Calculated properties

Task: estimate the GGA-PBEsol result for Fe (elemental iron) [Im-3m, No. 229] (in shear on (110) along [1-10], other stresses relaxed).
Answer: E_strain at shear strain γ = 1.4% 0.5 meV atom⁻¹, E_strain at shear strain γ = 3.5% 3.2 meV atom⁻¹, E_strain at shear strain γ = 7% 12.5 meV atom⁻¹, E_strain at shear strain γ = 10.5% 27.3 meV atom⁻¹, E_strain at shear strain γ = 14% 46.3 meV atom⁻¹ and E_strain at shear strain γ = 17.5% 68.1 meV atom⁻¹

Q: What does HSE06-D3(BJ)//r2SCAN+rVV10 give for MoCl5 adsorbed on a full inhibitor layer of butylphosphonic acid (bound by BuPO3H2 + H* → PC4H10O3* + H2; 5.1 per nm²), less one molecule per cell, on Si(100)-(2×1), with one H on each dimer atom (1.18 nm² cell) (remark: not checked against measurements; its electronic state is in doubt)?
A: The energy of molecular adsorption, with negative values meaning bound is -0.66 eV.

Task: estimate the r²SCAN result for the Y_Al-Va_Al complex in AlN (aluminium nitride) (net spin 2 μB at charge -1 and 1 μB at charge -2, in a metastable form at charge -1).
Answer: ΔQ (-1/-2) 1.37 amu^½ Å and largest shift in atomic position between the relaxed -1 and -2 charge states 0.10 Å

Q: What does r2SCAN on HSE06 geometries give for the Ge_In-N_O complex in c-diindium trioxide (charge +3, spin 1/2, on the In site with 6 O at a mean 2.19 Å, about C1 symmetry, nucleus: N with 1 O at 1.35 Å and 1 Ge at 1.87 Å, part of the defect and with the most spin) (remark: in a test radical the isotropic part was over 25% off the all-electron value)?
A: The ¹⁴N isotropic hyperfine coupling constant is 51.7 MHz and the axial part b of the ¹⁴N hyperfine interaction (A∥ = a_iso + 2b) is 36.4 MHz.

Task: estimate the unimolecular rate theory on ωB97M(2)//PBE0-D3(BJ) result for gaseous SiH3I (10 Pa in 100 Pa of N2) (remark: the same calculation in ωB97M-V missed its lab check on main-group rates).
Answer: log10 of the summed rate of all one-step unimolecular decomposition pathways in s⁻¹ at 100 °C -22.9, log10 of the summed rate of all one-step unimolecular decomposition pathways in s⁻¹ at 200 °C -15.5, log10 of the summed rate of all one-step unimolecular decomposition pathways in s⁻¹ at 300 °C -10.6, log10 of the summed rate of all one-step unimolecular decomposition pathways in s⁻¹ at 400 °C -7.3 and temperature needed for one-step unimolecular decomposition at a total rate of 0.01 s⁻¹ 670 °C

Task: estimate the transition-state theory on rev-vdW-DF2//r2SCAN+rVV10 result for Mo(C6H6)2 adsorbed on a full inhibitor layer of aniline (bound by aniline → C6H6N* + ½ H2; 2.6 per nm²) on clean Mo(110) (1.54 nm² cell, gas at 10 Pa) (remark: not checked against measurements; a structure isn't fully relaxed; with estimated vibrations).
Answer: lg θeq for molecular adsorption at 250 °C, with no reactions considered -8.1

Q: What does r2SCAN+rVV10 give for the reaction Mg(C5H5)2(g) + NH2* → NH(MgC5H5)* + C5H6(g) (exchange with a surface group; the two bonds swap partners) at a surface Ga atom on Al0.25Ga0.75N (10-10) surface, otherwise clean (a neighbouring N bears H, 1.29 nm² cell) (remark: crowded by its periodic images; one random arrangement of the alloy; the saddle covers only a later part of the step)?
A: The ZPVE correction to the barrier height, referenced to the path's starting point is -0.12 eV and the difference in zero-point energy between the transition state and the separated reactants is -0.08 eV.

Task: estimate the DD-PBE0 on HSE06 geometries result for N on O's site in HfSiO4 [I41/amd] (charge 0, spin 1/2, about Cs symmetry, nucleus: O with 1 Si at 1.63 Å and 2 Hf at 2.11 to 2.26 Å, 3.04 Å from the atom with the most spin, mean of 2 alike).
Answer: isotropic ¹⁷O hyperfine constant A_iso -1.89 MHz, anisotropic part b of the ¹⁷O hyperfine interaction (A∥ = a_iso + 2b) -1.55 MHz, electric quadrupole interaction constant eQV_zz/h of O-17 -2.77 MHz and net spin within the atom's Voronoi cell 0.009 electrons